DFT results

compound & method & remark & result \\
\hline
one Au adatom on strained W(110) (ε$_{xx}$ = ε$_{yy}$ = +3%) & RPBE & not checked against measurements & adatom migration barrier for hopping in the most favorable direction 0.189 eV \\
one Mo adatom on strained Au(111) (ε$_{xx}$ = ε$_{yy}$ = +1.5%) & DFT-PBEsol & not checked against measurements & adatom migration barrier for hopping in the most favorable direction 0.067 eV; exchange-mechanism migration barrier of the adatom at the surface 0.487 eV \\
a single Co adatom on monolayer h-BN under 3% of biaxial tension & HSE06//r2SCAN+rVV10 & the same calculation in r2SCAN+rVV10 missed its lab check on barriers & adatom migration barrier for hopping in the most favorable direction 0.026 eV \\
single Ga atom adsorbed on monolayer 1T-SnS$_2$ & rev-vdW-DF2 & the same calculation in r2SCAN+rVV10 missed its lab check on barriers & adatom migration barrier for hopping in the most favorable direction 0.136 eV \\
single hafnium atom on the (111) face of aluminum & DFT-PBEsol & the same calculation in r2SCAN+rVV10 missed its lab check on barriers & adatom migration barrier for hopping in the most favorable direction 0.099 eV \\
single Co adatom on Pd(1 ML, pseudomorphic)/Cu(111) & DFT-PBEsol & not checked against measurements; the adatom is metastable, as it's lower once it enters or rearranges the surface; the adatom is partly embedded, or the surface buckles under it; the added element's arrangement is assumed & adatom migration barrier for hopping in the most favorable direction 0.258 eV \\
a single Ir adatom on Pt(100) & DFT-PBEsol & the same calculation in r2SCAN+rVV10 missed its lab check on barriers; functionals disagree on its spin & adatom migration barrier for hopping in the most favorable direction 1.514 eV; exchange-mechanism migration barrier of the adatom at the surface 0.234 eV \\
a single Ta adatom on graphene under 3% of biaxial tension & rev-vdW-DF2 & the same calculation in r2SCAN+rVV10 missed its lab check on barriers; a closer site of lower spin may have been missed & adatom migration barrier for hopping in the most favorable direction 0.735 eV \\
a single Co adatom on two layers of pseudomorphic Ni on Ru(0001) & RPBE & not checked against measurements; it may sink or react before it hops; it's partly embedded in the top layer; the added element's arrangement is assumed & adatom migration barrier for hopping in the most favorable direction 0.253 eV \\
single cobalt adatom on the silicon (100)-(2×1) surface with one chlorine atom bonded to every dimer atom & r2SCAN+rVV10 & this method missed its lab check on barriers; it lies within the top layers, so is no ordinary adatom; the saddle lies beneath the surface; functionals disagree on its spin & adatom migration barrier for hopping in the most favorable direction 0.827 eV \\
a single Ni adatom on Co(0001) under 3% of biaxial tension & RPBE & not checked against measurements & adatom migration barrier for hopping in the most favorable direction 0.153 eV \\
single silicon atom on the (211) face of molybdenum & DFT-PBEsol & the same calculation in r2SCAN+rVV10 missed its lab check on barriers & adatom migration barrier for hopping in the most favorable direction 0.574 eV; adatom migration barrier for hopping in the second most favorable direction 1.982 eV; exchange-mechanism migration barrier of the adatom at the surface 1.680 eV \\